## Hf3SSeTe4 (P3m1, No. 156)
r²SCAN+D3(BJ) results
density of states within about 0.4 eV of the Fermi level: 0.150 states/eV per atom

## Ba2IrO4 (I4/mmm, No. 139)
MS0 results
density of states within about 0.4 eV of the Fermi level: 0.461 states/eV per atom

## TiHfCN (P4mm, No. 99)
HSE06 hybrid DFT results
density of states within about 0.4 eV of the Fermi level: 0.217 states/eV per atom

## Mg2Ir5B2Ge (P4/mbm, No. 127), substitutional Sb on the Ge site, 1 in 4
rev-vdW-DF2 results
density of states within about 0.4 eV of the Fermi level: 0.196 states/eV per atom

## Cu7GaAl4 (P-1, No. 2), neutral Al-site vacancy (next to 3 Al, 8 Cu and 1 Ga), 24-atom cell
HSE06 hybrid DFT results
remark: doubtful
density of states within about 0.4 eV of the Fermi level: 0.195 states/eV per atom

## Cr3Ir (Pm-3n), Sn substituting for Ir, 25% Sn
r2SCAN meta-GGA results
density of states within about 0.4 eV of the Fermi level: 1.111 states/eV per atom

## ScCu4P2 (P42/mnm, No. 136)
optPBE-vdW results
density of states within about 0.4 eV of the Fermi level: 0.263 states/eV per atom

## Ti3InN (Cmmm, No. 65), neutral In-on-Ti antisite (15-fold site), 30-atom cell
HSE06 hybrid DFT results
density of states within about 0.4 eV of the Fermi level: 0.471 states/eV per atom

## MoP (P3m1, No. 156), substitutional Br on the P site, 1 in 18
GGA-PBEsol results
density of states within about 0.4 eV of the Fermi level: 0.403 states/eV per atom

## antiperovskite Sc3InN (Pm-3m), Ga substituting for In, 1 in 7
HSE06 hybrid DFT results
density of states within about 0.4 eV of the Fermi level: 0.386 states/eV per atom

## Nb3Mo5 (Im-3m, No. 229), substitutional Zr on the Nb site, 1 in 12
HSE06 hybrid DFT results
density of states within about 0.4 eV of the Fermi level: 0.494 states/eV per atom

## Zr2InAl (I4/mmm, No. 139)
HSE06 hybrid DFT results
density of states within about 0.4 eV of the Fermi level: 0.511 states/eV per atom

## MnAgCuAl (F-43m)
GGA-PBEsol results
remark: doubtful
density of states within about 0.4 eV of the Fermi level: 0.353 states/eV per atom
spin polarisation near the Fermi level: -22.04 %

## IrCoZn6 (Pmm2, No. 25), neutral Zn-site vacancy (site 2 of 4), 32-atom cell
v2-sregTM results
density of states within about 0.4 eV of the Fermi level: 0.434 states/eV per atom

## B1 ZrC, substitutional Ag on the Zr site, 1 in 16
HSE06 hybrid DFT results
density of states within about 0.4 eV of the Fermi level: 0.161 states/eV per atom

## Ga7AlN5As3 (P1), P substituting for N (site 3 of 5), 1 in 10
GAM results
density of states within about 0.4 eV of the Fermi level: 0.075 states/eV per atom

## Sc2TiB6 (P-31m, No. 162)
HSE06 hybrid DFT results
density of states within about 0.4 eV of the Fermi level: 0.215 states/eV per atom

## Ni7Sn (Fm-3m, No. 225)
GGA-PBEsol results
density of states within about 0.4 eV of the Fermi level: 1.349 states/eV per atom
spin polarisation near the Fermi level: -37.97 %
largest spin moment on one atom: 0.589 μB

## MnAl (Pm-3m, No. 221), substitutional As on the Al site, 1 in 16
r²SCAN+rVV10 results
density of states within about 0.4 eV of the Fermi level: 0.544 states/eV per atom
spin polarisation near the Fermi level: -41.63 %
largest spin moment on one atom: 3.344 μB

## ZrFeGa5 (P4/mmm, No. 123)
r²SCAN-L results
density of states within about 0.4 eV of the Fermi level: 0.400 states/eV per atom

## Sc2RuAl3 (P63/mmc)
DFT-LDA results
density of states within about 0.4 eV of the Fermi level: 0.658 states/eV per atom

## D022 TaPd3 (I4/mmm), Ag substituting for Pd (site 2 of 2), 1 in 27
r2SCAN meta-GGA results
density of states within about 0.4 eV of the Fermi level: 0.376 states/eV per atom

## Rh2NiInB (P2/m, No. 10)
r²SCAN+SOC results
density of states within about 0.4 eV of the Fermi level: 0.360 states/eV per atom

## 2H-NbS2, substitutional In on the Nb site, 1 in 8
TASK results
density of states within about 0.4 eV of the Fermi level: 0.454 states/eV per atom